Simulation summary

Crystal  Symmetry  System  Functional  Remark  Result
Y₄In₂O  P2₁/m, no. 11  point defect P(O), site fraction 1/4  MS-B86bl  -  mean density of states in a window of roughly ±0.4 eV centred on EF 0.666 states/eV per atom
SrAu₅Ga (100) surface  I4̄m2, no. 119  7.1 Å slab  DFT-LDA  doubtful: it includes the strain energy of another functional's geometry  surface energy σ 1.27 J/m2
In₃Ga₂AsNSb₃  P1, no. 1  -  SevenNet-l3i5+D3(BJ) (machine-learned potential)  -  G_Hill 17.68 GPa; Young's modulus (Voigt–Reuss–Hill average) 46.02 GPa; highest Gamma-point phonon wavenumber of the calculated cell 379.5 cm^-1; mixing energy relative to In₃Ga₂N₂Sb₃ and In₃Ga₂As₂Sb₃ in the C2 structure 15.22 meV per atom; VRH Poisson's ratio 0.301; polycrystalline P-wave velocity 3.235 km s⁻¹
RuPt2Al4  R-3m  Co substituting for Pt, 1 in 8  GGA-PBEsol  doubtful  energy of substitution 1.72 eV